First-principles data

amorphous phase of GeS₂, one HF molecule, at one cell's bottleneck, in a ring of 8 Ge and 8 S atoms, centred 2.41 Å from the nearest atom of the undisturbed glass, closest contact H to S 1.97 Å; rev-vdW-DF2 on r²SCAN+rVV10 geometries (remark: not checked against measurements; a learned potential made the glass); percolation barrier for permeation through the glass, measured from the free gas: 0.01 eV; overall diffusion barrier along the optimal minimum-energy path (MEP) through the glass, referenced to the lowest-energy site: 0.43 eV
amorphous In2O3, O atom (bonded to 4 In; 3.07 Å from the defect) at interstitial H (charge -1; as a hydroxyl; nearest metals In at 2.5 Å, In at 2.7 Å, In at 2.8 Å, In at 2.9 Å and In at 2.9 Å); r2SCAN (remark: not checked against measurements; a learned potential made the glass; it may ionize in a larger cell; metals trap two of the electrons, and in HSE06 such forms are almost never as stable as charge +1; includes a lasting rearrangement of the glass; without the cell's charged background, about 0.2 eV higher per unit of positive charge; with the core hole its sign may differ); O 1s BE shift (initial state only) vs. mean O BE of the defect-free film: 0.42 eV; initial-state ΔBE(O 1s) vs. the same atom without the defect: -0.04 eV